DFT results

| compound | space group | method | average distance from B to its 2 nearest neighbors [Å] |
|---|---|---|---|
| Co4Er4BC3 | #69 | PBEsol | 1.859 |